Calculated properties

UBC (space group Cmcm), (100) surface, 9.0 Å film
functional: DFT (PBEsol)
surface energy σ: 2.98 J m-2

RbCdSbBr₅Cl (space group #1)
functional: optPBE-vdW
remark: doubtful: it relaxed to a cell whose proportions differ from the given one's by over 8%
atomic volume: 36.2 Å^3/atom